Simulation summary

r2SCAN meta-GGA gives Cr at the Σ9 (221)[1-10] symmetric tilt grain boundary in bcc Mo (substituting for Mo 0.8 Å from the boundary plane, one solute atom per 0.89 nm²) (remark: this method missed its lab check) a segregation energy from a substitutional site in bulk Mo (negative if bound) of -0.33 eV.